DFT results

CoCp(CO)2 adsorbed on Co/Si-terminated CoSi(100) precovered with 2.6 N(CH3)2 per nm² (1.56 nm² cell) was studied in rev-vdW-DF2 (remark: an adsorbed state may be short-lived), where its adsorbate net charge from Bader charge analysis equals -0.35 e, its work function shift upon adsorption equals -0.13 eV and its highest-frequency harmonic mode of the adsorbate equals 3153 1/cm.

Within rev-vdW-DF2, adsorbed CH₂CH₂I on Ir(111) (cyclopentadienyl precoverage 1.9 nm⁻²) (surface cell area 1.61 nm²) (remark: the layer has a lower arrangement that the search missed) is found to have an adsorbate net charge from Bader charge analysis of 0.00 e, a work function shift upon adsorption of -0.21 eV and a highest-frequency harmonic mode of the adsorbate of 3005 1/cm.

MoF₅ adsorbed on Mo(110) with a precoverage of 3.6 C₂H₅ nm⁻² (surface cell area 1.12 nm²) was studied in rev-vdW-DF2 (remark: it may split as it lands), where its adsorbate net charge from Bader charge analysis equals -1.77 e, its work function shift upon adsorption equals 1.14 eV and its highest-frequency harmonic mode of the adsorbate equals 553 1/cm.

Within rev-vdW-DF2, Ru(EtCp)(dmpd) adsorbed on Ru(10-15) precovered with 1.2 (EtCp) per nm² (1.69 nm² cell, dmpd: 2,4-dimethylpentadienyl) is found to have an adsorbate net charge from Bader charge analysis of -0.40 e, a work function shift upon adsorption of -0.48 eV and a highest-frequency harmonic mode of the adsorbate of 3143 1/cm.

Al(CH₃)₃F adsorbed on the Al/Ru termination of RuAl(110) was studied in rev-vdW-DF2 (remark: a bond is so stretched that an adsorbate may be little more than its pieces; some starts fell apart, so it may be short-lived), where its adsorbate net charge from Bader charge analysis equals -0.57 e, its work-function difference between the surface with and without the adsorbate, one adsorbate per 1.01 nm² equals -0.05 eV and its highest-frequency harmonic mode of the adsorbate equals 3006 1/cm.

Within rev-vdW-DF2, SiH2I2 adsorbed on Si-terminated Mo3Si(110) precovered with 3.7 N(CH3)2 per nm² (1.35 nm² cell) (remark: the layer rearranges into a higher form than its reference, and a lower one may exist; the search may have missed a lower arrangement of the layer) is found to have an adsorbate net charge from Bader charge analysis of -0.59 e, a work function shift upon adsorption of 0.63 eV and a highest-frequency harmonic mode of the adsorbate of 1525 1/cm.

Within rev-vdW-DF2, Rh(hfac)(CO)2 adsorbed on Rh(211) precovered with 5.6 Al per nm² (1.78 nm² cell, hfac: hexafluoroacetylacetonate) (remark: it may split as it lands) is found to have an adsorbate net charge from Bader charge analysis of -2.35 e, a work function shift upon adsorption of 0.27 eV and a highest-frequency harmonic mode of the adsorbate of 3104 1/cm.